DFT results

Li on C's site in 3C-SiC (F-43m) (charge +1, 2 unpaired electrons, Li relaxed off the site, like an interstitial beside a vacancy) was studied in HSE06 hybrid DFT (remark: from a small supercell, whose images affect the defect strongly), where its distance r(Li–Si) to the 7th nearest Si (counting atoms neighbouring Li or its site before relaxation) equals 3.42 Å.